DFT (LDA) gives perovskite BaZrO3 with 2 substitutional Y_Ba and 1 V_Ba in 8 formula units (most stable configuration found, relaxed to zero stress, Pmm2, apc ≤ bpc ≤ cpc, single-domain at 0 K, fixed strain) (remark: the same calculation in r2SCAN+rVV10 missed its lab check) an average static permittivity ⟨εs⟩ of 29.3, an εa(0) of 27.8, a static εr along b of 28.9 and a static dielectric tensor component εcc of 31.3.

DFT-r2SCAN predicts that polar orthorhombic (Pca2_1) Hf0.5Zr0.5O2, La on 6.25% of cation sites, Y on 6.25% of cation sites, compensating O vacancies on 3.12% of O sites (fully relaxed Hf14Zr14La2Y2O62 supercell, one special quasi-random structure) has an orientationally averaged static dielectric constant, clamped cell of 25.0, a low-frequency dielectric constant along [100], the long axis, at constant strain of 21.6, a clamped static relative permittivity along b of 25.8 and a low-frequency dielectric constant along [001], the polar axis, at constant strain of 27.5.

DFT-PBEsol gives (Ca, Zr) co-substituted perovskite SrTiO3 (1 Ca on Sr sites and 1 Zr on Ti sites per 8 formula units) (monodomain at 0 K and constant strain, one unstressed quasi-random configuration, SG P1, pseudocubic lattice parameters a ≤ b ≤ c) (remark: the same calculation in r2SCAN+rVV10 missed its lab check; the perovskite cell's tilts and polarity may come from its cation order; the cell is polar, so this may be a frozen ferroelectric's response; omits the quantum motion that keeps real SrTiO3 non-polar) an average static permittivity ⟨εs⟩ of 99.0, an εa(0) of 93.9, a static εr along b of 128 and a static dielectric tensor component εcc of 75.0.

r2SCAN+rVV10 with PBEsol's Born charges and ε∞ gives a (110) superlattice of rock-salt MgO and ZnO (3 and 1 cation planes in turn, stress-free, space group Pmmm, pseudocubic axes a ≤ b, single domain at 0 K and fixed strain) (remark: not checked against measurements; r2SCAN+rVV10 misses the rise in permittivity seen in real (Be,Mg)O films) an average static permittivity ⟨εs⟩ of 11.8, a static k value (out of plane) of 11.3, an εa(0) of 11.8, a static εr along b of 11.8 and a static dielectric tensor component εcc of 11.7.

DFT-PBEsol predicts that polar orthorhombic (Pca21) HfO2 with La on 6.25% of the cation sites and W on 3.12% of the cation sites (stress-free, one quasi-random Hf29La2WO64 cell) has an orientationally averaged static dielectric constant, clamped cell of 24.6, a low-frequency dielectric constant along [100], the long axis, at constant strain of 21.5, a clamped static relative permittivity along b of 27.6 and a low-frequency dielectric constant along [001], the polar axis, at constant strain of 24.6.

DFT-r2SCAN gives cation-codoped polar orthorhombic ZrO2 containing Ca (6.25% of cation sites) and Mo (6.25% of cation sites) (fully relaxed Zr28Ca2Mo2O64 supercell, one special quasi-random structure) an orientationally averaged static dielectric constant, clamped cell of 30.1, a low-frequency dielectric constant along [100], the long axis, at constant strain of 22.8, a clamped static relative permittivity along b of 31.9 and a low-frequency dielectric constant along [001], the polar axis, at constant strain of 35.5.

r2SCAN+rVV10 predicts that the polar orthorhombic Pca21 phase of ZrO2 with sulfur on 1.56% of the anion sites (fully relaxed Zr32O63S supercell) has an orientationally averaged static dielectric constant, clamped cell of 25.5, a low-frequency dielectric constant along [100], the long axis, at constant strain of 22.0, a clamped static relative permittivity along b of 27.4 and a low-frequency dielectric constant along [001], the polar axis, at constant strain of 27.0.

DFT-PBEsol predicts that Y/H co-substituted tetragonal HfO2 of space group P42/nmc, with Y on 3.12% of cation sites and H on 1.56% of anion sites (fully relaxed Hf31YO63H supercell, one special quasi-random structure) (remark: the same calculation in r2SCAN+rVV10 missed its lab check; functionals disagree widely) has an orientationally averaged static dielectric constant, clamped cell of 97.3, a lowest eigenvalue of the clamped static dielectric tensor of 18.5, an intermediate principal static κ at fixed strain of 130.4 and a largest principal static εr at constant strain of 142.9.